Hf2Ga3–germanium (001) interface
functional: r2SCAN
interfacial energy per unit area (γ_int): 0.90 J m-2